Computed values

Task: estimate the vdW-DF result for HfVO4 (R-3m).
Answer: DOS near E_F (about ±0.2 eV) 0.509 states/eV per atom, spin polarization near E_F 100 % and maximum atom-resolved spin moment 1.069 μB